Computed values

compound & system & method & remark & energy of the transition state less that on the clean surface, both relative to the gas [eV] \\
\hline
elementary step SiHCl$_3$* → SiCl$_3$* + H* on CoSi(100) (Co/Si termination) precovered with 1.9 ethylcyclopentadienyl (EtCp) per nm² & cell cross-section 1.56 nm^2 & RPBE//rev-vdW-DF2 & it binds differently on the clean surface; the clean surface's cell may differ in width; the clean surface's value is doubtful & 1.14 \\
surface step MoF$_5$* + Si* → MoF$_4$* + SiF* on the Si-terminated Mo$_3$Si(110) surface carrying 8.9 preadsorbed Si per nm² & cell cross-section 1.35 nm^2 & optB88-vdW//rev-vdW-DF2 & the same calculation in rev-vdW-DF2 missed its lab check on clean surfaces' barriers; the clean surface's value is doubtful; only an estimate, as no saddle converged & 0.98 \\
HCOOH* → HCO* + OH* on the Ru(10$\bar{1}$5) surface with 1.8 (EtCp) nm⁻² preadsorbed & cell cross-section 1.69 nm^2 & r²SCAN+rVV10//rev-vdW-DF2 & the same calculation in rev-vdW-DF2 missed its lab check on clean surfaces' barriers; the clean surface's cell may differ in width & 0.14 \\
reaction Al(hfac)* → Al* + hfac* on Al-terminated θ-CuAl2(001) precovered with 8.2 F per nm² & 1.83 nm² cell, hfac: hexafluoroacetylacetonate & rev-vdW-DF2 & this method missed its lab check on clean surfaces' barriers; the barrier may be too high, as the path starts above the reactants' lowest state; the surface itself rearranges; the layer rearranges into a higher form than its reference, and a lower one may exist; may include a further rebuilding of the surface; the clean surface's cell may differ in width; it binds differently on the clean surface & 1.62 \\
reaction AlH3(N(CH3)3)* → AlH2(N(CH3)3)* + H* on Ir(111) precovered with 3.1 acac per nm² & 1.61 nm² cell, acac: acetylacetonate & RPBE//rev-vdW-DF2 & the layer has a lower arrangement that the search missed; the layer rearranges into a higher form than its reference, and a lower one may exist; the search may have missed a lower arrangement of the layer; the clean surface's cell may differ in width & 2.24 \\
SiH$_2$I$_2$* → SiH$_2$I* + I* elementary reaction on Si-terminated PtSi ((011) facet, axes b < a < c) with an F precoverage of 5.1 per nm² & cell cross-section 1.58 nm^2 & rev-vdW-DF2 & this method missed its lab check on clean surfaces' barriers; the barrier may be too high, as the path starts above the reactants' lowest state; the surface itself rearranges; the layer rearranges into a higher form than its reference, and a lower one may exist; it binds differently on the clean surface & 1.10 \\
the reaction Ni(CH2CHCH2)(Cp)* → Ni(CH2CHCH)(Cp)* + H* on Ni-terminated δ-Ni2Si(100) (axes b < a < c) precovered with 22.9 Ni per nm² & 1.05 nm² cell & RPBE//rev-vdW-DF2 & the barrier may be too high, as the path starts above the reactants' lowest state; the program warned about an electronic state; it binds differently on the clean surface & -0.33 \\
reaction Rh(C2H4)2(acac)* → Rh(C2H4)(acac)* + C2H4* on Rh(211) precovered with 11.2 H per nm² & 1.78 nm² cell, acac: acetylacetonate & RPBE//rev-vdW-DF2 & DFT didn't follow the whole path; it binds differently on the clean surface & 0.60 \\
the reaction SiF4* → SiF3* + F* on Si-terminated IrSi(011) (axes b < a < c) precovered with 15.3 Si per nm² & 1.57 nm² cell & RPBE//rev-vdW-DF2 & the surface itself rearranges; the layer is metastable; DFT didn't follow the whole path; it binds differently on the clean surface & 0.12 \\
reaction Ni(CH2CHCH2)(Cp)* → Ni(CH2CHCH)(Cp)* + H* on Si-terminated NiSi2(111) precovered with 5.2 H per nm² & cell cross-section 1.15 nm^2 & RPBE//rev-vdW-DF2 & it binds differently on the clean surface & 0.08 \\
reaction dmap* → CH3N(CH3)CH2C(CH3)O* + H* on Al/Ni-terminated NiAl(110) precovered with 2.4 dmap per nm² & 1.64 nm² cell, dmap: 1-dimethylamino-2-propoxide & optB88-vdW//rev-vdW-DF2 & the same calculation in rev-vdW-DF2 missed its lab check on clean surfaces' barriers; the layer has a lower arrangement that the search missed; the layer rearranges into a higher form than its reference, and a lower one may exist; it binds differently on the clean surface; the clean surface's cell may differ in width & 0.79 \\
reaction Al(C2H5)3* → Al(C2H5)2* + C2H5* on Al-terminated γ-TiAl(110) precovered with 8.8 Cl per nm² & cell cross-section 1.37 nm^2 & RPBE//rev-vdW-DF2 & the surface itself rearranges; counts from the reactant's rearranged layer; the top may be too high, as its layer is in a higher form than the reactant's; the search may have missed a lower arrangement of the layer; may include a further rebuilding of the surface; the layer is metastable; it binds differently on the clean surface & 0.87 \\
reaction Co(acac)2* → Co(CH3C(O)CHC(CH2)O)(acac)* + H* on Si-terminated CoSi2(111) precovered with 4.7 I per nm² & 1.49 nm² cell, acac: acetylacetonate & r²SCAN+rVV10//rev-vdW-DF2 & the same calculation in rev-vdW-DF2 missed its lab check on clean surfaces' barriers; the layer rearranges into a higher form than its reference, and a lower one may exist; may be bound too weakly, as this method favours another spin; it binds differently on the clean surface & 1.47 \\
reaction Ru(CO)4* → Ru(CO)3* + CO* on Ru/Si-terminated CsCl-type RuSi(110) precovered with 16.5 Ru per nm² & cell cross-section 0.97 nm^2 & r²SCAN+rVV10//rev-vdW-DF2 & the same calculation in rev-vdW-DF2 missed its lab check on clean surfaces' barriers; the program warned about an electronic state; the clean surface's value is doubtful & -2.98 \\
splitting of adsorbed WCl$_5$ into adsorbed WCl$_4$ and one Cl adatom on the Si-terminated (112) face of tetragonal WSi$_2$ precovered with chlorine at an areal density of 6.4 atoms/nm² & cell cross-section 1.24 nm^2 & RPBE//rev-vdW-DF2 & the layer has a lower arrangement that the search missed; the saddle has no imaginary mode on a rigid slab; the surface itself rearranges; the layer rearranges into a lower form than its reference; may include a further rebuilding of the surface; it binds differently on the clean surface & 4.50 \\
reaction RuCp2* → Ru(cyclo[CCHCHCHCH])(Cp)* + H* on Al-terminated RuAl(100) precovered with 14.9 Al per nm² & cell cross-section 1.61 nm^2 & r²SCAN+rVV10//rev-vdW-DF2 & the same calculation in rev-vdW-DF2 missed its lab check on clean surfaces' barriers; the layer is metastable; DFT didn't follow the whole path; it binds differently on the clean surface & -0.20 \\
reaction SiH2I2* → SiH2I* + I* on Si-terminated MnP-type RhSi(011) (axes b < a < c) precovered with 4.4 PF3 per nm² & cell cross-section 1.58 nm^2 & r²SCAN+rVV10//rev-vdW-DF2 & the same calculation in rev-vdW-DF2 missed its lab check on clean surfaces' barriers; it binds differently on the clean surface & 0.95 \\
the reaction Co(CH3N(CH2)CH2CH2N(CH3)CH3)* → Co* + CH3N(CH2)CH2CH2N(CH3)CH3* on Al/Co-terminated CoAl(110) precovered with 2.2 I per nm² & 0.91 nm² cell & optB88-vdW//rev-vdW-DF2 & the same calculation in rev-vdW-DF2 missed its lab check on clean surfaces' barriers; the barrier may be too high, as the path starts above the reactants' lowest state; only an estimate, as no saddle converged; the clean surface's value is doubtful & 0.09 \\
reaction Ni(tmeda)Cl2* → Ni(tmeda)Cl* + Cl* on Ni/Si-terminated NiSi(111) precovered with 5.2 Cl per nm² & 1.54 nm² cell, tmeda: tetramethylethylenediamine & optB88-vdW//rev-vdW-DF2 & the same calculation in rev-vdW-DF2 missed its lab check on clean surfaces' barriers; the layer rearranges into a higher form than its reference, and a lower one may exist; the search may have missed a lower arrangement of the layer; it binds differently on the clean surface & 0.87 \\
H loss from adsorbed N$_2$H$_4$ to give NH$_2$NH* and H* on Mo(321) after preadsorption of 2.4 C5H5 per nm² & cell cross-section 1.67 nm^2 & r²SCAN+rVV10//rev-vdW-DF2 & the same calculation in rev-vdW-DF2 missed its lab check on clean surfaces' barriers; the layer has a lower arrangement that the search missed; the clean surface's cell may differ in width & 0.16 \\
reaction Ti(N(CH3)2)2Cl2* → Ti(N(CH3)2)2Cl* + Cl* on Si-terminated C54-TiSi2(111) precovered with 8.8 Cl per nm² & cell cross-section 1.36 nm^2 & RPBE//rev-vdW-DF2 & the barrier may be too high, as the path starts above the reactants' lowest state; the saddle has no imaginary mode on a rigid slab; the surface itself rearranges; counts from the reactant's rearranged layer; the top may be too high, as its layer is in a higher form than the reactant's; the search may have missed a lower arrangement of the layer; may include a further rebuilding of the surface; it binds differently on the clean surface & 2.59 \\
surface step Al(CH$_3$)$_3$(ads) → Al(CH$_3$)$_2$(ads) + CH$_3$(ads) on Al/Sc-terminated Al$_3$Sc(111) with a preadsorbed Cp coverage of 3.0 nm⁻² & cell cross-section 2.03 nm^2 & RPBE//rev-vdW-DF2 & the surface itself rearranges; may include a further rebuilding of the surface; it binds differently on the clean surface; the clean surface's cell may differ in width & 1.59 \\
reaction AlH3(N(CH3)3)* → AlH2(N(CH3)3)* + H* on Al-terminated Al3Ti(110) precovered with 15.0 F per nm² & cell cross-section 1.4 nm^2 & RPBE//rev-vdW-DF2 & the layer has a lower arrangement that the search missed; the barrier may be far too high, as the path may not begin at the reactant's lowest pose; the surface itself rearranges; counts from the reactant's rearranged layer; the top may be too high, as its layer is in a higher form than the reactant's; may include a further rebuilding of the surface; it binds differently on the clean surface & 1.77 \\
dissociation of adsorbed Al(CH$_3$)$_3$Br into adsorbed Al(CH$_3$)$_3$ and Br on the C-covered, Al-terminated Al$_3$Ta(110) surface (8.6 C nm⁻²) & cell cross-section 1.4 nm^2 & r²SCAN+rVV10//rev-vdW-DF2 & the same calculation in rev-vdW-DF2 missed its lab check on clean surfaces' barriers; the layer has a lower arrangement that the search missed; the surface itself rearranges; counts from the reactant's rearranged layer; may include a further rebuilding of the surface; the clean surface's value is doubtful & -0.69 \\